Calculated properties

According to r²SCAN+rVV10, Se_Te⁰ in monoclinic Pd₂TeSe₃ in Pc (24-atom simulation cell, with respect to the elemental phases) (remark: doubtful: it includes the strain energy of another functional's geometry) has an energy of formation of 0.0 eV.
At the SevenNet-0 (machine-learned potential) level, V_B⁰ in cubic AlB₃P₄ in P4̄3m (32-atom simulation cell, with respect to the elemental phases) shows an energy of formation of 1.0 eV.
At the PBE level, a neutral Si vacancy (next to 2 Ge and 2 Si) in Si3CGe2 in I-4m2 (30-atom cell, from the pure elements) (remark: doubtful: it includes the strain energy of another functional's geometry) shows an energy of formation of 0.4 eV.
According to SevenNet-l3i5 (machine-learned potential), V_Pb⁰ (site 6 of 6) in triclinic Pb₂SeTe in P1 (24-atom simulation cell, with respect to the elemental phases) has an energy of formation of 1.3 eV.
According to PBE+D3(BJ), V_Al⁰ in wurtzite AlN (nitrogen-rich, 36 atoms/cell) (remark: doubtful: it includes the strain energy of another functional's geometry) has an energy of formation of 6.6 eV.
According to PBE+D3(BJ), Se_Zr⁰ in hexagonal ZrSSe in P6₃mc (24-atom simulation cell, with respect to the elemental phases) has an energy of formation of 4.7 eV.
At the PBEsol level, V_B⁰ in cubic YB₆ in Pm3̄m (yttrium-rich, 28 atoms/cell) shows an energy of formation of 2.3 eV.
According to PBEsol, V_N⁰ in hexagonal MoN in P6₃/mmc (molybdenum-rich, 32 atoms/cell) has an energy of formation of 0.5 eV.
At the PBE+D3(BJ) level, Pb_Te⁰ (site 4 of 4) in kochkarite (PbBi₄Te₇) (36-atom simulation cell, with respect to the elemental phases) shows an energy of formation of 2.0 eV.
At the PBEsol+D3(BJ) level, a neutral O interstitial in MgZn5O6 in P3m1 (36-atom cell, from the pure elements) (remark: doubtful: it includes the strain energy of another functional's geometry) shows an energy of formation of 1.3 eV.
At the MACE-MPA-0 (machine-learned potential) level, Al_Cu⁰ in trigonal Cu₂Al₃ in P3̄m1 (aluminum-rich, 30 atoms/cell) shows an energy of formation of 1.0 eV.
According to PBE, a neutral C vacancy in Ti2CO in R-3m (28-atom cell, from the pure elements) (remark: doubtful: it includes the strain energy of another functional's geometry) has an energy of formation of 2.4 eV.
According to r2SCAN, Pt_Zr⁰ in rhombohedral ZrTiPt₂Sn₂ in R3m (24-atom simulation cell, with respect to the elemental phases) has an energy of formation of 4.3 eV.
According to PBE+D3(BJ), Ga_In⁰ in tetragonal InGaN₂ in P4̄m2 (32-atom simulation cell, with respect to the elemental phases) (remark: doubtful: it includes the strain energy of another functional's geometry) has an energy of formation of -1.0 eV.
According to MACE-MPA-0 (machine-learned potential), Hᵢ⁰ in B2 RuSi (silicon-rich, 32 atoms/cell) has an energy of formation of 1.4 eV.
At the PBE+D3 level, Sbᵢ⁰ in orthorhombic AuCuSb in Pmm2 (24-atom simulation cell, with respect to the elemental phases) (remark: doubtful: it includes the strain energy of another functional's geometry) shows an energy of formation of 2.5 eV.
According to r²SCAN+rVV10, V_Mg⁰ in trigonal YbMg₂Bi₂ in P3̄m1 (in-plane strain: -1.2% biaxial, plane: (0001), cell size: 30 atoms, μi = μi(pure element)) (remark: doubtful: it includes the strain energy of another functional's geometry) has an energy of formation of 2.2 eV.
According to PET-OMat-S (machine-learned potential), a neutral N vacancy (site 3 of 8) in SiGe5N8 in Pm (28-atom cell, from the pure elements) has an energy of formation of 2.3 eV.
According to rSCAN, Co_Sn⁰ in cubic Ru₂CoSn in Fm3̄m (32-atom simulation cell, with respect to the elemental phases) (remark: doubtful: it includes the strain energy of another functional's geometry) has an energy of formation of 1.2 eV.
According to MACE-MPA-0 (machine-learned potential), a neutral O interstitial in rock-salt PbSe in Fm-3m (32-atom cell, Pb-rich) has an energy of formation of -0.6 eV.
At the MACE-MPA-0 (machine-learned potential) level, V_Si⁰ (site 2 of 2) in orthorhombic GeSi₃O₈ in Cmmm (24-atom simulation cell, with respect to the elemental phases) shows an energy of formation of 13.3 eV.
According to r²SCAN+SOC, V_Hf⁰ in trigonal HfMoN₂ in P3m1 (36-atom simulation cell, with respect to the elemental phases) (remark: doubtful: it includes the strain energy of another functional's geometry) has an energy of formation of 0.1 eV.
At the PBE level, V_In⁰ in orthorhombic InGaAlN₃ in Imm2 (30-atom simulation cell, with respect to the elemental phases) (remark: doubtful: it includes the strain energy of another functional's geometry) shows an energy of formation of 5.0 eV.
At the PET-OMat-S (machine-learned potential) level, Hᵢ⁰ in tetragonal NaHF₂ in I4/mcm (32-atom simulation cell, with respect to the elemental phases) shows an energy of formation of 2.5 eV.